First-principles data

* structural model 3 of the Si(001)/SiO2 interface, Si dangling bond (backed by three Si, a model of the Pb1 centre) with added H near the interface, z = 1.1 Å into Si, with z = 0 at interface 1: DFT-HSE06 (remark: one site in one model; shallow levels aren't counted; a lower structure may be missing) stable charge across the gap of Si 0.00 e